compound	space group	theory	result
tavorite LiCr(PO4)F	-	r2SCAN+DMFT at 600 K with no U on the anions, paramagnetic, at long wavelengths	zero-frequency electronic refractive index n(0) within DMFT 1.74
orthorhombic NaIn2Ga (201) surface	Pnma, no. 62	r2SCAN+rVV10	surface energy σ 0.6 J/m2
MgCd2S3	Imm2	phonons at Γ and the response to a field (r2SCAN+rVV10)	static dielectric constant used in AMSET 7.8; effective polar phonon energy 39 meV
orthorhombic ScRh5	Cmmm, no. 65	r2SCAN+rVV10	modulus of rigidity (G) 118 GPa; elastic modulus (E) 302 GPa